Simulation summary

Compound  Space group  System  Theory  Remark  Calculated band gap Eg [eV]
(100)-oriented AlGa₄N₃P₂ surface  C2, no. 5  7.7 Å film  HSE06 hybrid DFT  doubtful: the cells may differ in a second way, such as a distortion that only some of them made, so their differences needn't come from the stated change  1.47
MgMnAu2  Fm-3m  -  HSE06 hybrid DFT  -  0.00
TaRuCu2Pt2  Imm2  -  HSE03  -  0.00
(010)-oriented Al₃BNP₃ surface  Cm, no. 8  5.2 Å film  HSE12  -  1.07
AlAu₄Y₅  P4/mmm, no. 123  -  mBEEF  -  0.00
(010)-oriented SnPb₄S₂Se₃ surface  Cm, no. 8  6.4 Å film  r2SCAN meta-GGA  -  0.70
Al₂LiSc₂  P4/mbm, no. 127  -  HSE06 hybrid DFT  -  0.00
Ir₃RuLa₂  P6₃/mmc, no. 194  -  r2SCAN meta-GGA  -  0.00
Al₂GaSe₃  C2/m, no. 12  -  MS0  doubtful: the result may owe much to the strain of another method's geometry  2.21
(111)-oriented In₂Rh surface  Fm3̄m, no. 225  3.6 Å film  WC+SOC  -  0.00
InGeTe3  P-31m  sheet, 2 layers  PBEsol+D3(BJ)  -  0.67
SnZnSSe  P3m1  sheet, 1 layer  rVV10  -  1.66